First-principles data

formula; space group; method; reflectivity (450 nm) [%]; reflectivity (550 nm) [%]; reflectivity (633 nm) [%]; reflectivity (650 nm) [%]
Ca2MgZn3Al4; P-4m2; r2SCAN; 58; 58; 60; 60
NiCu5Al2; P4/mmm; r2SCAN; 44; 66; 75; 75
FeNi6Cu; P-6m2; r2SCAN; 65; 67; 68; 69
TiPdBi; I4/mmm; r2SCAN; 47; 49; 49; 49
Ca2IrPt3Si4; P-4m2; r2SCAN; 52; 55; 57; 59
La2Ir3Pd2B4; Fmmm; r2SCAN; 37; 44; 47; 48
SrZnSi2; Cmcm; r2SCAN; 43; 49; 54; 55
La6Sb3AsS2; C2/m; r²SCAN+rVV10; 33; 31; 31; 31
BaNiSbH2; P6_3/mmc; r2SCAN; 34; 35; 36; 37
Zr6CN5; C2/m; r2SCAN; 34; 87; 92; 92
Ca2PdGa7; P-4m2; r2SCAN; 60; 58; 60; 60
Ta3Al2C; P4_132; r2SCAN; 49; 52; 56; 57
Hf5Al11; P4mm; r2SCAN; 56; 56; 57; 58
ScNiRh2; P4/mmm; r2SCAN; 57; 53; 60; 61
Ba2Pt4InBi3; P-4m2; r²SCAN+rVV10; 41; 51; 60; 59
Ti6GeC3; P2_1/m; r2SCAN; 43; 45; 48; 49
SrPd6Ag6; Immm; r2SCAN; 49; 53; 59; 60
ScNi2Sn; P6_3/mmc; r2SCAN; 43; 46; 48; 48
IrGa2; Cmcm; r2SCAN; 44; 43; 43; 43
YRh2P2; P4/nmm; r2SCAN; 44; 47; 47; 49
MoRh5Zn4; P4/mmm; r2SCAN; 55; 56; 57; 58
Mg5NiPt4; P4/mmm; r2SCAN; 60; 60; 65; 67
BaSrCu2Ge2; P-3m1; r2SCAN; 41; 60; 59; 59
YAgGa2Al2; P-3m1; r2SCAN; 57; 60; 60; 60
Ag4Cl5; P-1; r²SCAN+rVV10; 9; 8; 7; 7
SrRhPdGa2; P4/nmm; r2SCAN; 54; 58; 63; 64
BaAu4As2; C2/m; r²SCAN+rVV10; 49; 51; 48; 47
NiPdPtCu; P4mm; r2SCAN; 60; 65; 69; 70
BaPd4Si2; P4_2/mnm; r2SCAN; 51; 50; 55; 57
Ni5GeP2; Immm; r2SCAN; 47; 53; 55; 56
Y3Ga3Ge2; Cmcm; r2SCAN; 49; 50; 51; 50
CuGa2Se4; P-42m; r2SCAN; 22; 17; 15; 14